Calculated properties

* orthorhombic In2GaP3 (#25), Sb_P (site 4 of 4), 1/12 substitution: mBJ calculated widest gap near the Fermi level 1.227 eV, calculated gap between filled and empty levels 1.227 eV